First-principles data

NaAlSi2N4 (No. 7); DFT (r2SCAN); calculated smallest direct band-gap energy Eg,dir: 4.10 eV
KSb2 (No. 12); hybrid DFT (HSE06); calculated smallest direct band-gap energy Eg,dir: 1.05 eV
N2Se2S4O4 (No. 1); r2SCAN+D4; calculated smallest direct band-gap energy Eg,dir: 1.95 eV
RbTl2VO4 (No. 11); r2SCAN+rVV10; calculated smallest direct band-gap energy Eg,dir: 3.38 eV
chalcopyrite LiInTe2; hybrid DFT (HSE06); calculated smallest direct band-gap energy Eg,dir: 2.26 eV [measured: band gap = 1.5 eV (tetragonal, direct)]
CaNbVO6 (No. 8); DFT (r2SCAN); calculated smallest direct band-gap energy Eg,dir: 2.94 eV
CsGeBr3 (P212121); hybrid DFT (HSE06); calculated smallest direct band-gap energy Eg,dir: 3.97 eV
Cs2HfTe3 (C2/c); r2SCAN+rVV10; calculated smallest direct band-gap energy Eg,dir: 1.23 eV
NaAuTe (No. 63); hybrid DFT (HSE06); calculated smallest direct band-gap energy Eg,dir: 2.55 eV
Na2BeB2O5 (No. 15); r2SCAN+rVV10; calculated smallest direct band-gap energy Eg,dir: 5.73 eV
Mn2BrCl3 (No. 4); r2SCAN+U+rVV10; calculated smallest direct band-gap energy Eg,dir: 3.88 eV
Li2TeI6 (No. 162); r2SCAN+rVV10; calculated smallest direct band-gap energy Eg,dir: 1.97 eV
SbAsS2F2 (No. 26); hybrid DFT (HSE06); calculated smallest direct band-gap energy Eg,dir: 2.39 eV
Mg4N2Se (R-3m); r2SCANh; calculated smallest direct band-gap energy Eg,dir: 1.84 eV; density: 3.54 g cm⁻³
CrNbVO6 (C2); hybrid DFT (HSE06); calculated smallest direct band-gap energy Eg,dir: 2.43 eV
Sr2CoH5 (No. 107); hybrid DFT (HSE06); calculated smallest direct band-gap energy Eg,dir: 1.25 eV
CrNb2O6 (No. 136); r2SCAN+U+rVV10; calculated smallest direct band-gap energy Eg,dir: 0.26 eV
Ca2PN3 (No. 64); r2SCAN+rVV10; calculated smallest direct band-gap energy Eg,dir: 3.12 eV
Li2CrH4 (No. 139); hybrid DFT (HSE06); calculated smallest direct band-gap energy Eg,dir: 2.75 eV
V2TeSeI2 (No. 44); hybrid DFT (HSE06); calculated smallest direct band-gap energy Eg,dir: 0.98 eV
CsPt2In (No. 122); hybrid DFT (HSE06); calculated smallest direct band-gap energy Eg,dir: 0.44 eV; calculated Eg (with SOC): 0.20 eV
Zr2FeNiSb2 (No. 122); hybrid DFT (HSE06); calculated smallest direct band-gap energy Eg,dir: 1.55 eV
CsNaCd2Te3 (P2221); hybrid DFT (HSE06); calculated smallest direct band-gap energy Eg,dir: 1.87 eV
CsMnFeAs2 (No. 131); DFT (r2SCAN); calculated smallest direct band-gap energy Eg,dir: 0.80 eV
PtGeS (No. 29); hybrid DFT (HSE06); calculated smallest direct band-gap energy Eg,dir: 2.01 eV
LiLaO2 (P3m1); hybrid DFT (HSE06); calculated smallest direct band-gap energy Eg,dir: 5.72 eV
LuInTeO6 (P321); r2SCANh; calculated smallest direct band-gap energy Eg,dir: 4.34 eV; calculated Eg (with SOC): 4.30 eV; density: 7.48 g cm⁻³; E_compound − E_competing phases: -17 meV per atom
ArAl2F6 (Fd-3m); DFT (PBE); calculated smallest direct band-gap energy Eg,dir: 7.84 eV
Ca2Zr5O12 (P-1); hybrid DFT (HSE06); calculated smallest direct band-gap energy Eg,dir: 5.68 eV
Cs2AgAuF8 (No. 69); hybrid DFT (HSE06); calculated smallest direct band-gap energy Eg,dir: 3.50 eV
Ba2PI (R-3m); hybrid DFT (HSE06); calculated smallest direct band-gap energy Eg,dir: 2.01 eV; density: 4.41 g cm⁻³; E_compound − E_competing phases: -88 meV per atom [measured: density = 4.48 g/cm³ (anti-α-NaFeO2 type)]
Bi2ZnTiO6 (No. 38); HSE06+D3; calculated smallest direct band-gap energy Eg,dir: 2.64 eV; density: 7.12 g cm⁻³; E_compound − E_competing phases: 137 meV per atom